Computed values

| Compound | Case | Functional | Remark | Oxygen-17 quadrupolar coupling C_Q [MHz] | EFG tensor asymmetry |
|---|---|---|---|---|---|
| amorphous indium gallium zinc oxide with an atomic ratio of In:Ga:Zn = 1:3:6 | O atom (bonded to 1 In, 1 Ga and 2 Zn at 1.91 to 2.20 Å), defect-free, melt-quenched sample 1 | DFT-r2SCAN | such values missed their lab check; a learned potential made the glass | 1.84 | 0.22 |